First-principles data

crystal & space group & functional & remark & E$_{mix}$ (ref. Zr$_2$GeSiO$_8$ and Hf$_2$GeSiO$_8$, both I-4) [meV per atom] \\
\hline
tetragonal ordered Hf$_{0.5}$Zr$_{0.5}$Ge$_{0.5}$Si$_{0.5}$O$_4$ & I-4, #82 & PBE & doubtful: it includes the strain energy of another functional's geometry & 0.397 \\